{"formula": "L10 PtHg", "xc": "r2SCAN", "formation energy per atom [eV per atom]": -0.01}